Computed values

## monoclinic ordered MgS0.25Se0.25Te0.5 (space group Pm)
DFT (PBEsol) results
remark: doubtful
mh* (harmonic average over directions): 0.467 m_e

## rhombohedral Zr8O13 (space group R-3)
DFT (PBE) results
mh* (harmonic average over directions): 0.658 m_e
modulus of rigidity (Hill average): 60.18 GPa
Hill-averaged Young's modulus: 158.4 GPa
elastic stiffness c11: 224.2 GPa
elastic stiffness c12: 110.9 GPa